DFT results

| formula | space group | theory | remark | ΔH$_{f}$ [eV atom⁻¹] |
|---|---|---|---|---|
| GaRh$_{5}$Y$_{6}$ | Immm | r²SCAN | - | -0.83 |
| Ga$_{8}$PSb$_{7}$ | P3m1 | r2SCAN+D3(BJ) | doubtful: it includes the strain energy of another functional's geometry | -0.21 |
| MgNiP | P4/nmm | HSE | doubtful: it includes the strain energy of another functional's geometry | -0.64 |
| SbAsTe3 | Pnma | r2SCAN+D3(BJ)-ATM | - | -0.05 |
| Au$_{2}$Ga$_{2}$SnSr | P-3m1 | HSE | doubtful: it includes the strain energy of another functional's geometry | -0.40 |
| BaGaZn | P6$_{3}$/mmc | GGA-PBEsol | - | -0.30 |
| YSc2GaO | Cmcm | DFT-LDA | doubtful: it includes the strain energy of another functional's geometry | -1.66 |
| Hf3C2O | C2/m | MACE-MPA-0 (machine-learned potential) | - | -1.63 |
| Al$_{3}$As$_{4}$S$_{16}$Sc | I-4 | r²SCAN | - | -0.60 |
| PtSnTa$_{4}$Te$_{12}$ | P-1 | r2SCAN+D3(BJ) | - | -0.35 |
| VIr2Al8 | Immm | DFT-LDA | doubtful: it includes the strain energy of another functional's geometry | -0.57 |
| Ru$_{4}$Sn$_{4}$Sr$_{3}$ | I-43m | PET-OMat-S (machine-learned potential) | - | -0.30 |